compound & symmetry & case & functional & remark & result \\
\hline
Ni2CuAl3 & P3m1 & - & EAM (force field) & doubtful: it relaxed to a cell whose proportions differ from the given one's by over 8% & mean atomic volume 14 A^3/atom \\
Ni$_{3}$Mn$_{3}$Ga$_{2}$ & No. 47 & at the lattice parameters of Ni$_{3}$Zn$_{3}$Ga$_{2}$ & MACE-MPA-0 (machine-learned potential) & - & bulk modulus 114 GPa \\
Au$_{2}$HgSiSeTe$_{3}$ & No. 1 & - & vdW-DF-cx & doubtful: the gap is so narrow that the bands may be inverted & directional harmonic mean hole mass ⟨1/m$_{h}$*⟩⁻¹ 0.385 m_0 \\
YNiCuZn & R3m & +2% uniaxial strain along [11-20] & CHGNet 0.3.0 (machine-learned potential) & - & strain-induced change in total energy 1.271 meV per atom; σ (uniaxial, tension positive) 1.256 GPa \\
ordered Mg$_{0.5}$Cd$_{0.5}$S$_{0.5}$Se$_{0.5}$ & No. 160 & - & DSH & - & computed minimum direct band gap 2.831 eV \\
Sc$_{3}$BiN & No. 221 & at the lattice parameters of Sc$_{3}$InN & PET-OMat-S (machine-learned potential) & - & VRH shear modulus G 41.12 GPa; Hill Young's modulus E$_{H}$ 108.6 GPa; elastic constant C$_{11}$ 150.4 GPa; elastic constant C$_{12}$ 76.10 GPa; elastic constant C$_{44}$ 43.98 GPa; ν$_{H}$ 0.321 \\
VMo$_{6}$Cr & No. 65 & - & vdW-DF2 & - & computed band gap 0.0 eV \\
Hf5Mn4Cu & P4/mmm & - & HSEsol & - & computed band gap 0.0 eV \\